Simulation summary

* In₃P₂As in I4̄m2, neutral As_In (next to 4 P), supercell size: 30 atoms, reference: pure elements: PET-OMat-S (machine-learned potential) defect formation energy 1.63 eV
* Ta₄MnS₈ in P6₃/mmc, neutral Mn_Ta (site 2 of 2), supercell size: 26 atoms, reference: pure elements: PET-OMat-S (machine-learned potential) defect formation energy 2.32 eV
* inverse spinel Mg₂TiO₄ in Imma, neutral Mg_Ti, supercell size: 28 atoms, reference: pure elements: SCAN (remark: doubtful: it includes the strain energy of another functional's geometry) defect formation energy 7.00 eV
* ordered Zn₀.₂₅Cd₀.₇₅Te in P4̄3m, neutral Liᵢ, supercell size: 32 atoms, reference: pure elements: r2SCAN+SOC (remark: doubtful: it includes the strain energy of another functional's geometry) defect formation energy 0.50 eV
* ordered Hg₀.₅Cd₀.₅S in Cm, neutral Vac_Hg (site 2 of 3), supercell size: 36 atoms, reference: pure elements: DFT (LDA) (remark: doubtful: it includes the strain energy of another functional's geometry) defect formation energy 3.16 eV
* Sr2HfRuO6 in I4/m, neutral Sr vacancy, 30-atom cell, from the pure elements: DFT-PBEsol (remark: doubtful) defect formation energy 6.27 eV
* R-phase BiFeO₃, neutral Vac_Fe, supercell size: 40 atoms, reference: pure elements: DFT-PBEsol defect formation energy 2.22 eV
* Al₃As₂Sb in I4̄m2, neutral Vac_As, supercell size: 54 atoms, reference: pure elements: DFT-r2SCAN (remark: doubtful) defect formation energy 4.40 eV